DFT results

* Mg4SnGeSi2N8 (P1): GGA-PBEsol density 4.052 g/cm³, mean distance to the nearest neighbour 1.856 Å, lattice constant a 5.160 Å, lattice constant b 5.493 Å, lattice constant c 6.604 Å, mean distance from Ge to its 4 nearest neighbours 1.878 Å
* Cd12Se9TeS2 (Cm): GGA-PBE density 5.253 g/cm³, mean distance to the nearest neighbour 2.652 Å, lattice constant a 16.18 Å, lattice constant b 13.14 Å, lattice constant c 7.580 Å, β of the conventional cell 117.9 °
* MgZnInAl3O8 (Cm): GGA-PBE density 4.558 g/cm³, mean distance to the nearest neighbour 1.928 Å, lattice constant a 17.14 Å, lattice constant b 3.193 Å, lattice constant c 5.543 Å, β of the conventional cell 96.75 °
* TaNb2Ge6 (C222): GGA-PBE density 9.032 g/cm³, mean distance to the nearest neighbour 2.684 Å, lattice constant a 5.001 Å, lattice constant b 8.661 Å, lattice constant c 6.812 Å, mean distance from Ta to its 10 nearest neighbours 2.813 Å
* SnGe5C6 (Cm): r²SCAN density 6.078 g/cm³, mean distance to the nearest neighbour 1.986 Å, lattice constant a 17.10 Å, lattice constant b 3.289 Å, lattice constant c 5.706 Å, β of the conventional cell 109.4 °
* WMoS3O (Amm2): r²SCAN density 6.648 g/cm³, mean distance to the nearest neighbour 2.205 Å, lattice constant a 3.143 Å, lattice constant b 8.311 Å, lattice constant c 7.497 Å, mean distance from O to its 3 nearest neighbours 2.078 Å
* ZrTaO4 (I41md): GGA-PBEsol density 7.596 g/cm³, mean distance to the nearest neighbour 2.028 Å, lattice constant a 6.866 Å, lattice constant c 6.235 Å, mean distance from Ta to its 6 nearest neighbours 2.023 Å
* HfNb2Zr2N5 (Cm): GGA-PBE density 8.894 g/cm³, mean distance to the nearest neighbour 2.223 Å, lattice constant a 10.64 Å, lattice constant b 3.186 Å, lattice constant c 7.786 Å, β of the conventional cell 119.3 °
* CaMgMn3O8 (Cm): r²SCAN density 4.223 g/cm³, mean distance to the nearest neighbour 1.917 Å, lattice constant a 10.52 Å, lattice constant b 5.781 Å, lattice constant c 4.888 Å, β of the conventional cell 109.1 °
* TiVSiGe (Cm): GGA-PBEsol density 5.808 g/cm³, mean distance to the nearest neighbour 2.591 Å, lattice constant a 5.708 Å, lattice constant b 8.117 Å, lattice constant c 5.692 Å, β of the conventional cell 120.1 °
* Cd4S2TeSe (I-42m): GGA-PBEsol density 5.375 g/cm³, mean distance to the nearest neighbour 2.591 Å, lattice constant a 6.065 Å, lattice constant c 12.10 Å, mean distance from Se to its 4 nearest neighbours 2.629 Å, mean distance from Te to its 4 nearest neighbours 2.771 Å
* Na3LiSb2Nb2O12 (R3): GGA-PBE density 4.909 g/cm³, mean distance to the nearest neighbour 2.053 Å, lattice constant a 5.466 Å, lattice constant c 27.34 Å, mean distance from Li to its 3 nearest neighbours 2.221 Å, mean distance from Na to its 3 nearest neighbours 2.335 Å